First-principles data

AFQMC on the volume (with the RPA's size correction) predicts that half-Heusler LiMgBi in F$\bar{4}$3m has a volume from auxiliary-field quantum Monte Carlo of 25.42 Å3/atom, a volume correction ΔV/V from AFQMC of -0.9 % and a bulk modulus K calculated with AFQMC of 37 GPa.
AFQMC on the volume (with the RPA's size correction) predicts that KSbF$_6$ in Fm$\bar{3}$m has a volume from auxiliary-field quantum Monte Carlo of 22.57 Å3/atom and a volume correction ΔV/V from AFQMC of -2.6 %.